DFT results

Within r2SCAN meta-GGA, B20 rhenium monosilicide is found to have a mass per unit volume of 13.14 g/cm^3, an energy above the convex hull of competing phases of 53 meV per atom, an E_coh per atom of 6.31 eV/atom and a density of states at the Fermi level of 0.62 per eV per atom. In the lab, it shows a density of 13.07 g/cm³ (FeSi type).

Mg3Pd [P63/mmc] was studied in r2SCAN, harmonic, where its min ω_opt(Γ) (r2SCAN, < 0 if imaginary) equals 72 cm-1, its highest Γ-point phonon frequency without LO-TO splitting (r2SCAN) equals 301 cm-1, its lowest r2SCAN phonon frequency at zone-boundary points q = G/2 (negative if imaginary) equals -46 cm-1, its wavenumber of the largest imaginary mode at the r²SCAN level (written as negative, 0 if absent) equals -88 cm-1 and its highest lattice vibrational frequency from the r2SCAN meta-GGA equals 319 cm-1.

tetragonal garnet calcium metagermanate was studied in r2SCAN meta-GGA, where its cutoff MFP giving half of the total lattice thermal conductivity at room temperature by the BTE with the r2SCAN meta-GGA equals 48.3 nm and its relative weight of four-phonon processes in the scattering of heat-conducting phonons at room temperature (r2SCAN Boltzmann transport) equals 4.3 %.

Within r2SCAN meta-GGA, ZrMo2O8 (zirconium(IV) molybdate) [#15] is found to have a formation energy from the elements of -2.54 eV/atom.